DFT results

## GeSe2 (#205), (110) facet, film thickness 9.6 Å
GGA-PBEsol results
mean distance to the nearest neighbour: 2.441 Å
distance between the film's outermost nuclei: 8.612 Å
shortest distance between two atoms: 2.351 Å

## zinc blende HgSe (#216), (110) facet, film thickness 10.9 Å
r²SCAN results
mean distance to the nearest neighbour: 2.632 Å
distance between the film's outermost nuclei: 9.140 Å
shortest distance between two atoms: 2.612 Å

## InScSe3 (#156), two-dimensional crystal, 3 ML
PBE+D3(BJ) results
mean distance to the nearest neighbour: 2.592 Å
height between the outermost atoms: 25.99 Å
mean spacing of the layers: 9.646 Å

## AsPSi2, two-dimensional crystal
GGA-PBE results
mean distance to the nearest neighbour: 2.317 Å
height between the outermost atoms: 4.800 Å
lattice constant a: 3.616 Å
lattice constant b: 20.96 Å
mean distance from Si to its 4 nearest neighbours: 2.351 Å

## Mo2TaW (#35), (010) facet, film thickness 6.8 Å
GGA-PBE results
mean distance to the nearest neighbour: 2.719 Å
distance between the film's outermost nuclei: 4.669 Å
shortest distance between two atoms: 2.676 Å

## Si2V, (0001)-oriented film, ~8 Å thick, outermost V replaced by Nb
GGA-PBEsol results
mean distance to the nearest neighbour: 2.498 Å
height between the outermost atoms: 6.455 Å
distance from a replaced site to the nearest atom of the rest of the film: 2.541 Å

## Ag (Fm-3m), (001) surface, 4.0 Å film
LDA results
mean distance to the nearest neighbour: 2.772 Å
distance between the film's outermost nuclei: 1.919 Å
shortest distance between two atoms: 2.772 Å

## Pd5PtGe3 (Amm2), (010) surface, 17.3 Å film
GGA-PBEsol results
mean distance to the nearest neighbour: 2.490 Å
distance between the film's outermost nuclei: 15.62 Å
shortest distance between two atoms: 2.406 Å

## MoTe2 (P21/m), sheet, 2 layers
PBE+D3(BJ) results
mean distance to the nearest neighbour: 2.725 Å
height between the outermost atoms: 10.72 Å
mean spacing of the layers: 6.627 Å

## Rb4PCl (Pmn21), (100) surface, 5.3 Å film
GGA-PBEsol results
mean distance to the nearest neighbour: 3.220 Å
distance between the film's outermost nuclei: 3.207 Å
shortest distance between two atoms: 3.178 Å

## BrKO3 (#160), (11-20) facet, film thickness 17.8 Å
r²SCAN results
mean distance to the nearest neighbour: 1.888 Å
distance between the film's outermost nuclei: 16.75 Å
shortest distance between two atoms: 1.657 Å

## C2GeSi3 (#119), (100) facet, film thickness 6.6 Å
GGA-PBE results
mean distance to the nearest neighbour: 1.944 Å
distance between the film's outermost nuclei: 5.722 Å
shortest distance between two atoms: 1.826 Å

## GeSiW (#59), (010) facet, film thickness 4.0 Å
GGA-PBE results
mean distance to the nearest neighbour: 2.584 Å
distance between the film's outermost nuclei: 2.768 Å
shortest distance between two atoms: 2.425 Å

## pyrite-type ZnSe2 (Pa-3), (110) surface, 6.6 Å film
GGA-PBEsol results
mean distance to the nearest neighbour: 2.434 Å
distance between the film's outermost nuclei: 6.382 Å
shortest distance between two atoms: 2.402 Å

## GaInN2 (#156), (11-20) facet, film thickness 5.0 Å
GGA-PBEsol results
mean distance to the nearest neighbour: 1.940 Å
distance between the film's outermost nuclei: 3.614 Å
shortest distance between two atoms: 1.848 Å

## In2MgSe4 (#166), two-dimensional crystal, 2 ML
PBE+D3(BJ) results
mean distance to the nearest neighbour: 2.583 Å
height between the outermost atoms: 23.39 Å
mean spacing of the layers: 13.20 Å